{"formula": "Ca₂Pd₂Au₃(001) surface", "sg": "#12", "case": "d_slab = 6.4 Å", "xc": "SevenNet-l3i5 (machine-learned potential)", "surface energy [J/m2]": 0.75}
{"formula": "BaGaAlTe₄", "case": "(100) surface slab, ≈8-Å-thick layer with the outermost Te substituted by S, indices in the ordered crystal's lattice basis", "xc": "GGA-PBEsol", "mean distance to the nearest neighbour [Å]": 2.572, "height between the outermost atoms [Å]": 6.341, "distance from a replaced site to the nearest atom of the rest of the film [Å]": 2.298}
{"formula": "PdPbF₆(11-20) surface", "sg": "#166", "case": "d_slab = 11.0 Å", "xc": "r2SCAN+rVV10", "ionization energy [eV]": 8.68}
{"formula": "ScHf3Zn8", "sg": "P3m1", "case": "neutral C interstitial, 36-atom cell", "xc": "HSE06", "density of states within about 0.4 eV of the Fermi level [states/eV per atom]": 0.547}
{"formula": "strontium dialuminate", "sg": "#15", "case": "Ta dopant on an Al site (TaAl) (site 2 of 2), 1 of 8 replaced", "xc": "MACE-MPA-0 (machine-learned potential)", "substitution energy [eV]": 3.81}
{"formula": "V₂Sn₃S₁₀", "sg": "#12", "case": "two-dimensional (2D) nanosheet, number of layers: 2", "xc": "HSE03", "remark": "doubtful: the cells may be in different spin or electronic states, so their differences needn't come from the stated change", "largest spin moment on one atom [μB]": 1.169}
{"formula": "Nb₃In(110) surface", "sg": "#123", "case": "d_slab = 4.8 Å", "xc": "optB86b-vdW", "remark": "doubtful: it includes the strain energy of another functional's geometry", "surface energy [J/m2]": 1.93}
{"formula": "TiS3", "sg": "P21/m", "case": "La substituting for Ti, 1 in 8", "xc": "GGA-PBEsol", "remark": "doubtful: it includes the strain energy of another functional's geometry", "substitution energy [eV]": 0.28}